Calculated properties

rev-vdW-DF2 gives CHCHCH adsorbate on PtSi(011) with Si termination, indexed with axes b < a < c a shortest bond from adsorbate C to surface Si of 1.85 Å, a shortest bond from adsorbate C to surface Pt of 2.27 Å, a longest C-H bond length within the adsorbate of 1.10 Å and a longest C-C bond length within the adsorbate of 1.47 Å.
HSE06 on r2SCAN geometries gives an O atom (bonded to 1 In and 3 Zn; 2.86 Å from the defect) at an O vacancy holding one H (charge +1; as H on metal; the missing O was bonded to 4 Zn; nearest metals Zn at 1.8 Å, Zn at 1.8 Å, Zn at 2.4 Å, Zn at 2.9 Å and Zn at 3.1 Å) in amorphous indium-zinc oxide (1:5 In:Zn) (remark: such values missed their lab check; a learned potential made the glass) a quadrupole coupling C_Q of ¹⁷O of 2.45 MHz.